BaB2O4(11-20)/monoclinic Ga2O3(100) interface by r2SCAN+rVV10 with HSE06 band edges -> valence offset (film less substrate) 0.32 eV, conduction offset (film less substrate) 2.87 eV
P42/mnm CoGa3(111) on Immm CsS(010) by r2SCAN+rVV10 (remark: this method failed a lab check: work of separation) -> work of separation 0.66 J/m²
CuInS2(110)/AlInP2(112) [zincblende (110)] interface, lattice match 2 by r2SCAN+rVV10 with HSE06 band edges (remark: not checked against measurements) -> valence offset (film less substrate) 0.11 eV, conduction offset (film less substrate) -0.89 eV
NaF(100)/cubic SrZrO3(100) interface by r2SCAN+rVV10 with HSE06 band edges -> valence offset (film less substrate) -3.12 eV, conduction offset (film less substrate) 0.87 eV
Fe2B(101)/La2O2Se(01-11) interface by r2SCAN+rVV10 -> shortest distance across 1.91 Å, interface dipole 1.12 eV
MgGeAs2(110)/AlInP2(112) [zincblende (110)] interface, lattice match 2 by DFT-HSE06 (remark: not checked against measurements) -> valence offset (film less substrate) 0.32 eV, conduction offset (film less substrate) -0.33 eV
ZrIr3 in contact with GaSb(001) by DFT-r2SCAN -> interface energy 0.90 J/m²
TaO2(100)/CaZnF4(112) interface by r2SCAN+rVV10 (remark: this method failed a lab check: work of separation) -> work of separation 1.52 J/m²
Ti3Se4(10-10)/YScO3(110) interface by r2SCAN+rVV10 (remark: this method failed a lab check: work of separation) -> work of separation 1.57 J/m²
La2SiO5(010)/MgSe2(100) interface by r2SCAN+rVV10 with HSE06 band edges -> valence offset (film less substrate) -1.92 eV, conduction offset (film less substrate) 1.66 eV
MoSTe/WSTe bilayer by r2SCAN+rVV10 with HSE06 band edges -> electron barrier from the lower sheet into the upper -0.292 eV
Ni3B in contact with AlP(001) by DFT-r2SCAN -> interface energy 1.10 J/m²